DFT results

Within AMSET without the carriers' screening of phonons (r2SCAN's bands fitted to HSE06's, with spin-orbit coupling), CsGaP2 (No. 4) (temperature: 900, bands: hse06, carriers: holes, doping: 19) is found to have a μp at 900 K from AMSET of 2 cm²/Vs, a μh (AMSET, 900 K, second-best axis) of 2 cm²/Vs, a polar optical phonon (POP) fraction of intrinsic hole scattering at 900 K of 86 %, a hole POP scattering rate at 900 K (undoped crystal) of 490.3 per ps, a hole drift mobility μ computed using AMSET at a carrier density of 10¹⁹ cm⁻³ and 900 K of 1 cm²/Vs and an electrical conductivity σ computed with AMSET for 10¹⁹ cm⁻³ hole doping at 900 K of 2 S/cm.
CuGaGe2P4 (No. 82) was studied in r2SCAN+rVV10, where its net magnetic moment μ equals 0.0 μB per atom.
Within r2SCAN+rVV10, CsK2TaTe4 (Pnma) is found to have a computed energy band gap of 1.7 eV.
(OF2)(CF4) (No. 8) was studied in r2SCAN+rVV10, where its net magnetic moment μ equals 0.0 μB per atom.
CaCoTi2O6 (P42/nmc) was studied in derived from displacements and Berry phases for the dielectric response (r2SCAN+U), where its mean polar phonon frequency equals 113 cm^-1.
Within HSE06, NaLi2Ba4AgB4S12 (No. 7) is found to have a computed minimum vertical gap between the valence and conduction bands of 3.52 eV, a calculated density of 3.22 g/cm³ and an E_hull (compound itself excluded from the hull) of 27 meV atom⁻¹.
Within Meep, on PBEsol with the gap of HSE06, Na2PdS2 (Cmc21) (gap: HSE06, wavelength: 193, period: 100, width: 30, height: 150) is found to have an extinction ratio of the wire-grid polariser at a wavelength of 193 nm of 27.2 dB and a transmittance of the wire-grid polariser at a wavelength of 193 nm of 28 %.
HgAs2 (No. 33) was studied in r²SCAN, where its shear elastic modulus equals 21 GPa and its tensile modulus equals 54 GPa.